1. GaAs with 15% GaP, doped with 10^19.24 cm⁻³ Mg, grown at 1000 °C with anion share 0.8 and 10^−2 bar of hydrogen, annealed at 500 °C: r2SCAN log₁₀ of the hole density in cm⁻³ 19.23, acceptor level above the valence band maximum 0.0235 eV, supersaturation in energy terms -0.339 eV
2. HT-LiCoO2, (10-17) face, spin-paired calculation: r²SCAN γ_surf 1.5 J/m2
3. SrPd3O4 [Pm-3n], (211) surface: r2SCAN+rVV10 vacuum work function 4.6 eV
4. K3GaO3 [C2/m], interstitial H: r2SCAN, against HSE06's band edges depth of the deepest CTL from the closest band edge 1.12 eV, H_i donor level below the CBM 1.12 eV, energy of the defect's acceptor level (E_VBM = 0) 3.21 eV
5. CeIr2Si2 [I4/mmm, No. 139], (001) face: RPBE RPBE adsorption energy of N -1.38 eV, RPBE adsorption energy of O -1.99 eV, RPBE adsorption energy difference E_ads(N) − E_ads(O) 0.61 eV
6. MgTeO4 [P21/c]: r2SCAN+rVV10 volume 11 Å^3/atom
7. PbCl2-type BaBrCl [Pnma, No. 62]: r2SCAN+rVV10 D_calc 4.54 g/cm3, decomposition energy (negative if stable) -21 meV per atom, crystal binding energy relative to isolated atoms 4.50 eV per atom; vs experiment: BaBrCl (Pnma): density = 4.5 g/cm³ (Eu-doped)
8. Tl3TaTe4 [I-43m, No. 217]: r2SCAN+rVV10 D_calc 7.61 g/cm3, decomposition energy (negative if stable) 14 meV per atom, crystal binding energy relative to isolated atoms 3.53 eV per atom
9. Pb2OF2 [P4_2/nmc, No. 137]: HSE computed electronic band gap 3.8 eV
10. hexagonal ZnS: r²SCAN magnetization M 0.0 μB/atom
11. PdPtSb2 [P-3m1, No. 164]: r²SCAN formation energy -0.4 eV per atom
12. Sr5Ge3 [I4/mcm, No. 140], (112) face: GGA-PBE γ_surf 0.6 J/m2
13. TmGaO3 [P-3c1, No. 165]: r²SCAN (remark: 4f moments left out) magnetization M 0.0 μB/atom
14. ThZrN2 [R-3m, No. 166]: r²SCAN formation energy -1.8 eV per atom
15. LaPt [Cmcm, No. 63]: r²SCAN D_calc 10.97 g/cm3, decomposition energy (negative if stable) -76 meV per atom, crystal binding energy relative to isolated atoms 6.08 eV per atom, total density of states (TDOS) at E_F 0.73 per eV per atom
16. AcNi4B [P6/mmm, No. 191]: r²SCAN volume 13 Å^3/atom
17. LiTl2InCl6 [I4/m, No. 87], (112) face, against: GaAs: r2SCAN+rVV10 ionisation energy IE at the slab's level of DFT 7.66 eV, EA (slab functional) 4.08 eV
18. Eu2O2Te [I4/mmm, No. 139]: r²SCAN formation energy -2.7 eV per atom
19. ZnAl2Te4 [I-4]: HSE06+D3 computed electronic band gap 2.3 eV
20. Ca2La7In3N3 [Cmmm], (130) surface: GGA-PBE γ_surf 0.8 J/m2
21. ordered ZrSiTe0.5S0.5 [P4mm, No. 99]: r2SCAN+rVV10 D_calc 5.63 g/cm3, decomposition energy (negative if stable) 34 meV per atom, crystal binding energy relative to isolated atoms 5.65 eV per atom, total density of states (TDOS) at E_F 0.11 per eV per atom
22. ZrP [Fm-3m]: GGA-PBE D_calc 5.49 g/cm3, decomposition energy (negative if stable) 46 meV per atom, crystal binding energy relative to isolated atoms 6.22 eV per atom, total density of states (TDOS) at E_F 0.47 per eV per atom; vs experiment: density = 5.43 g/cm³ (α, X-ray)
23. InZr4N3 [P-6m2, No. 187], spin-paired calculation: r²SCAN D_calc 7.31 g/cm3, crystal binding energy relative to isolated atoms 6.47 eV per atom, total density of states (TDOS) at E_F 0.145 per eV per atom
24. Pr2Co2I [P6_3/mmc, No. 194]: r²SCAN D_calc 6.81 g/cm3, decomposition energy (negative if stable) -74 meV per atom, total density of states (TDOS) at E_F 0.52 per eV per atom